Simulation summary

We ran GGA-PBEsol on wurtzite-structure AlN with 8.33% of its cation sites occupied by In ((0001) thin film, -3% epitaxial strain, one Al₄₄In₄N₄₈ SQS supercell, lowest unconstrained path found for ferroelectric switching of 48 f.u.) (remark: not checked against measurements) and found that its ferroelectric switching energy barrier is 102.8 meV per formula unit.
When wurtzite-structure GaN with 41.7% of its cation sites occupied by Sc ((0001) thin film, +2% epitaxial strain, one Ga₂₈Sc₂₀N₄₈ SQS supercell, lowest unconstrained path found for ferroelectric switching of 48 f.u.) is calculated with GGA-PBEsol (remark: not checked against measurements), the ferroelectric switching energy barrier is 56.0 meV per formula unit.